diamond cubic Si [Fd-3m], In on Si's site next to interstitial C, net spin 1 μB at charge 0 and 0 μB at charge -1 | HSE (remark: such values missed their lab check) | ΔE_rel at q = 0, initial geometry q = -1: 0.10 eV | Huang–Rhys factor in charge state 0, starting from the geometry of charge state -1: 3.4 | ħω_eff, charge state q = 0, along the 0/-1 configuration coordinate: 29 meV | ΔE_rel at q = -1, initial geometry q = 0: 0.10 eV | Huang–Rhys factor in charge state -1, starting from the geometry of charge state 0: 3.4 | ħω_eff, charge state q = -1, along the 0/-1 configuration coordinate: 30 meV
h-BN, missing boron atom (v_B), spin state with total moment 1 μB for defect charge 0 and 2 μB for defect charge -1 | HSE (remark: may be a broken-symmetry spin state; such values missed their lab check) | ΔE_rel at q = 0, initial geometry q = -1: 0.44 eV | Huang–Rhys factor in charge state 0, starting from the geometry of charge state -1: 5.6 | ħω_eff, charge state q = 0, along the 0/-1 configuration coordinate: 65 meV | ΔE_rel at q = -1, initial geometry q = 0: 0.44 eV | Huang–Rhys factor in charge state -1, starting from the geometry of charge state 0: 5.6 | ħω_eff, charge state q = -1, along the 0/-1 configuration coordinate: 65 meV
monoclinic HfO2 [P2_1/c, monoclinic], aluminum–aluminum complex (Al_Hf–Al_Hf), total spin moment of 1 μB in the -1 charge state and 0 μB in the -2 charge state, with a metastable structure in the -2 charge state | HSE (remark: one charge is never the lowest (negative U); such values missed their lab check) | ΔE_rel at q = -2, initial geometry q = -1: 1.94 eV
monoclinic Ga2O3, palladium-for-gallium substitution (Pd_Ga), gallium site having 6 oxygen neighbours, mean distance 2.00 Å, excess of spin-up over spin-down worth 1 μB at charge 0 and 2 μB at charge -1 | r²SCAN (remark: such values missed their lab check) | ΔE_rel at q = 0, initial geometry q = -1: 1.07 eV | Huang–Rhys factor in charge state 0, starting from the geometry of charge state -1: 20 | ħω_eff, charge state q = 0, along the 0/-1 configuration coordinate: 46 meV | ΔE_rel at q = -1, initial geometry q = 0: 1.14 eV | Huang–Rhys factor in charge state -1, starting from the geometry of charge state 0: 24 | ħω_eff, charge state q = -1, along the 0/-1 configuration coordinate: 42 meV
zinc-blende GaP, rhenium-for-gallium substitution (Re_Ga), spin state with total moment 1 μB for defect charge +1 and 0 μB for defect charge 0 | DD-r2SCAN (remark: such values missed their lab check) | ΔE_rel at q = +1, initial geometry q = 0: 0.09 eV | Huang–Rhys factor in charge state +1, starting from the geometry of charge state 0: 3.3 | ħω_eff, charge state q = +1, along the +1/0 configuration coordinate: 24 meV | ΔE_rel at q = 0, initial geometry q = +1: 0.09 eV | Huang–Rhys factor in charge state 0, starting from the geometry of charge state +1: 3.3 | ħω_eff, charge state q = 0, along the +1/0 configuration coordinate: 25 meV
C [Fd-3m], Ge on C's site next to interstitial H, net spin 0 μB at charge +1 and 1 μB at charge 0 | HISS (remark: it has rearranged away from the named sites; the pair isn't bound at some charges; such values missed their lab check) | ΔE_rel at q = +1, initial geometry q = 0: 0.21 eV | Huang–Rhys factor in charge state +1, starting from the geometry of charge state 0: 3.2 | ħω_eff, charge state q = +1, along the +1/0 configuration coordinate: 64 meV | ΔE_rel at q = 0, initial geometry q = +1: 0.68 eV | Huang–Rhys factor in charge state 0, starting from the geometry of charge state +1: 6.6 | ħω_eff, charge state q = 0, along the +1/0 configuration coordinate: 104 meV
MgO [Fm-3m], Hg on Mg's site, net spin 1 μB at charge +1 and 0 μB at charge 0 | DD-r2SCAN (remark: such values missed their lab check) | ΔE_rel at q = +1, initial geometry q = 0: 1.09 eV | Huang–Rhys factor in charge state +1, starting from the geometry of charge state 0: 16 | ħω_eff, charge state q = +1, along the +1/0 configuration coordinate: 58 meV | ΔE_rel at q = 0, initial geometry q = +1: 1.25 eV | Huang–Rhys factor in charge state 0, starting from the geometry of charge state +1: 18 | ħω_eff, charge state q = 0, along the +1/0 configuration coordinate: 62 meV
ordered Hf0.5Zr0.5O2 [Pc, monoclinic], fluorine-for-oxygen substitution (F_O), at an O site coordinated by 1 Hf and 2 Zr (mean distance 2.11 Å), magnetic moment 0 μB in charge state +1 and 1 μB in charge state 0, metastable configuration in charge state +1 | r²SCAN (remark: from an extrapolated curve; such values missed their lab check) | ΔE_rel at q = 0, initial geometry q = +1: 0.59 eV | Huang–Rhys factor in charge state 0, starting from the geometry of charge state +1: 15